DFT results

* anatase TiO2 co-doped with 1 In and 1 Ta on Ti sites per 16 formula units, min-energy config. found, stress = 0, SG Pm: HSE06 on r²SCAN+rVV10 geometries (remark: not checked against measurements) theoretical band-gap energy 3.69 eV
* Ce-doped polar orthorhombic ZrO2 (Pca2₁) with Ce on 6.25% of cation sites, (001) film, in-plane biaxial strain +3%, a single quasi-random Zr30Ce2O64 configuration, best (lowest) unconstrained path found for reversing P in 32 f.u.: HSE06 on r²SCAN+rVV10 geometries theoretical band-gap energy (at the transition state) 3.86 eV
* wurtzite AlN with O on 6.25% of the anion sites and compensating vacancies on 2.08% of the cation sites, (0001) film at +2% biaxial strain, Al47N45O3 cell, uniform polarization reversal through the layered hexagonal structure: HSE06 on r²SCAN+rVV10 geometries theoretical band-gap energy (at the transition state) 4.94 eV
* monoclinic HfO2, space group P21/c, with Y on 9.38% and V on 9.38% of cation sites, unstressed, disorder represented by a single Hf26Y3V3O64 quasirandom cell: r²SCAN+rVV10 (remark: not checked against measurements) theoretical band-gap energy (counting any defect levels) 2.15 eV
* perovskite CaTiO3 with 1 Zn for Ca in 8 formula units, stress-free, space group Pm: PBEsol (remark: not checked against measurements) theoretical band-gap energy 2.47 eV
* ZrO2:(Ca,Nb) in the polar Pca2₁ phase, on 6.25% and 12.5% of cation sites respectively, zero pressure, single Zr26Nb4Ca2O64 SQS realization, lowest switching path found with all atoms free to move independently, 32 f.u.: HSE06 on r²SCAN+rVV10 geometries theoretical band-gap energy (at the transition state) 4.65 eV
* wurtzite-type ZnO containing 8.33 at.% substitutional selenium on an anion basis, σ = 0, Zn48O44Se4 cell, uniform +P → layered hexagonal → −P switching: HSE06 on r²SCAN+rVV10 geometries theoretical band-gap energy (at the transition state) 2.32 eV
* antipolar orthorhombic (Pbca) Hf0.5Zr0.5O2 doped with 6.25 cat.% Ba, charge-compensated by oxygen vacancies on 3.12% of the O sites, coherent with the (111) plane of the polar phase at +2% biaxial strain, in its own most stable orientation, one SQS supercell (Hf15Zr15Ba2O62): r2SCAN (remark: not checked against measurements) theoretical band-gap energy (counting any defect levels) 4.32 eV